DFT results

[LDA] polar orthorhombic Hf0.5Zr0.5O2 (space group 29) with cation-site Ca at 3.12% and compensating O vacancies on 1.56% of the O sublattice, Zr16Hf15CaO63 SQS (one configuration), (001) film, in-plane strain +1% biaxial, single domain, long axis labelled 1, polarization axis labelled 3 with its sense taken from the fluorite parent (remark: not checked against measurements): elastic stiffness C11 = 363 GPa, elastic stiffness C22 = 383 GPa, elastic stiffness C33 = 366 GPa, elastic stiffness C23 = 126 GPa, elastic stiffness C13 = 120 GPa, elastic stiffness C12 = 140 GPa
[LDA] polar orthorhombic (Pca21) Hf0.5Zr0.5O2 with La on 6.25% of the cation sites and Ta on 6.25% of the cation sites, (001) film at -2% biaxial strain, one quasi-random Hf14Zr14La2Ta2O64 cell, single domain, axis 1 the long one and 3 along the polarization as counted from fluorite (remark: not checked against measurements): elastic stiffness C11 = 442 GPa, elastic stiffness C22 = 407 GPa, elastic stiffness C33 = 411 GPa, elastic stiffness C23 = 162 GPa, elastic stiffness C13 = 160 GPa, elastic stiffness C12 = 206 GPa
[HSE06] polar orthorhombic Hf0.5Zr0.5O2 (space group 29) with cation-site Co at 6.25% and compensating O vacancies on 3.12% of the O sublattice, zero external stress, one Hf15Zr15Co2O62 SQS supercell, one domain, index 1 for the long axis and 3 for the polar axis, pointing along P relative to fluorite (remark: not checked against measurements): elastic stiffness C11 = 340 GPa, elastic stiffness C22 = 386 GPa, elastic stiffness C33 = 396 GPa, elastic stiffness C23 = 130 GPa, elastic stiffness C13 = 104 GPa, elastic stiffness C12 = 133 GPa
[LDA] Zn/Sn co-substituted wurtzite AlN with cation-site fractions of 25% Zn and 25% Sn, no applied stress, one SQS realization with cell contents Al24Zn12Sn12N48, uniformly poled (one domain) (remark: not checked against measurements): elastic stiffness C11 = 306 GPa, elastic stiffness C12 = 128 GPa, elastic stiffness C13 = 104 GPa, elastic stiffness C33 = 321 GPa, elastic stiffness C44 = 79 GPa